According to CCSD(T)//ωB97X-D3(BJ), the gas-phase dissociative electron attachment e⁻ + Pt(CO)3(PH3) → Pt(CO)3⁻ + PH3 (remark: not checked against measurements) has a 0 K thermochemical threshold energy of -0.57 eV.
At the DFT-r2SCAN level, a Zn atom (bonded to 5 O; 2.48 Å from the defect) at interstitial H (charge -1; as a hydroxyl; nearest metals In at 2.3 Å, Zn at 2.5 Å, In at 2.5 Å, In at 2.7 Å and Zn at 3.0 Å) in a-InGaZnO (In:Ga:Zn = 5:1:3) (remark: such values missed their lab check; a learned potential made the glass; metals trap two of the electrons, and in HSE06 such forms are almost never as stable as charge +1; includes a lasting rearrangement of the glass) shows a C_Q(⁶⁷Zn) of -23.7 MHz and a quadrupolar asymmetry parameter η_Q of 0.23.
At the HSE06-D3(BJ)//r2SCAN+rVV10 level, the reaction O-Ni(acac)* + N2H4 → O-Ni(NHNH2)* + Hacac (co-reactant's ligand exchange; following O-H* + Ni(acac)2 → O-Ni(acac)* + Hacac; the grafted Ni is bonded to one O and one OH of the surface) on SiO2(101) surface (α-cristobalite) bearing 4.9 OH/nm² as single silanols (1.63 nm² cell) (remark: not checked against measurements) shows an E_ads of the unreacted molecule (negative = bound) of -0.94 eV, a reaction energy from separated reactants to separated products of 1.57 eV, a reaction energy from separated reactants to separated products, best site found of 1.26 eV, an E_rxn with the gaseous product still adsorbed, relative to the separated reactants of 0.26 eV and a desorption energy of the gaseous product of 1.31 eV.
According to DFT-r2SCAN, the B vacancy (VB) in hexagonal BN (net spin 1 μB at charge -2 and 0 μB at charge -3, in a metastable form at charge -3) (remark: an unsure charge correction; such energies were too low in their lab check) has a Franck-Condon photoionization energy for electron release from charge -3 of 0.89 eV and an E_em for hole capture at q = -3 (vertical, if radiative) of 3.89 eV.
According to DFT-HSE06, the Zr–N complex (ZrHf–NO) in m-HfO2 (charge 0, spin 1/2, on the O site with 3 Hf at a mean 2.08 Å, about C1 symmetry, nucleus: O with 3 Hf at 2.04 to 2.14 Å, 2.8 Å from the atom with the most spin) (remark: this charge is never the stable one) has a ¹⁷O Fermi contact term of -8.78 MHz, a ¹⁷O anisotropic hfi parameter (A∥ − a)/2 of -5.20 MHz, an eQV_zz/h at the ¹⁷O nucleus of -0.71 MHz, an electric field gradient asymmetry parameter of 0.56, a Voronoi atomic spin population ρ of 0.030 electrons and a site-projected net spin of s character (PAW sphere) of 0.001 electrons.
According to rev-vdW-DF2 + harmonic transition-state theory, N diffusion into the Ru(10-11) surface (the most weakly bound atom of an adsorbed layer of 10.6 N atoms/nm² (7 per cell), with the others left on the surface, from its most stable site on the surface to that up to 2.15 Å deep) (remark: not checked against measurements; metastable, as a structure with two adatoms bonded lies lower; the highest saddle may be that of a move along the surface) has a base-10 logarithm of the rate constant in s⁻¹ at 200 °C of -2.5, a base-10 logarithm of the rate constant in s⁻¹ at 300 °C of 0.1 and a base-10 logarithm of the rate constant in s⁻¹ at 400 °C of 2.0.
According to DD-RSH-CAM, Ca substituting for Ti (CaTi) in tetragonal BaTiO3 (remark: the perfect host is probably unstable at 0 K) has a nearest-neighbour Ca–O distance, charge state 0 of 2.20 angstrom, a calcium displacement from the lattice site in the 0 charge state of 0.20 angstrom, a nearest-neighbour Ca–O distance, charge state -1 of 2.21 angstrom, a calcium displacement from the lattice site in the -1 charge state of 0.10 angstrom, a nearest-neighbour Ca–O distance, charge state -2 of 2.21 angstrom and a calcium displacement from the lattice site in the -2 charge state of 0.10 angstrom.
According to DFT-r2SCAN, La solute at the Σ5(210)[001] STGB in bcc Mo (one solute atom per 0.89 nm²) (remark: only its sign was checked against measurements) has a Rice-Wang change in work of separation per solute atom, solute left in its as-cleaved position (negative if embrittling) of -1.96 eV and a change in work of separation per area, solute retained at the site exposed by cleavage of -0.35 J m⁻².